DFT results

When a tungsten interstitial in zincblende InP is calculated with r²SCAN+rVV10, the dNN(W–P) at q = +4 is 2.40 Å, the dNN(W–P) at q = +3 is 2.43 Å, the dNN(W–P) at q = +2 is 2.48 Å and the dNN(W–P) at q = +1 is 2.31 Å.